First-principles data

* Ca$_2$Rh$_3$Al [R$\bar{3}$m, No. 166]: r2SCAN meta-GGA resistivity from phonons at 300 K (in the basal plane) 29.75 μΩ cm, resistivity from phonons at 300 K (along c) 20.90 μΩ cm, electron-phonon coupling constant λ 0.360, electrons' mean free path at 300 K 7.426 nm
* CaScCu$_2$Ge$_2$ [P$\bar{3}$m1, No. 164]: DFT (PBEsol) elastic constant C33 96.45 GPa, elastic constant C44 40.78 GPa, Drude plasma energy (mean over directions) 3.566 eV, Drude plasma energy (in the basal plane) 3.856 eV, Drude plasma energy (along c) 2.903 eV, resistivity times mean free path, ρλ (mean over directions) 19.22 10⁻¹⁶ Ω m²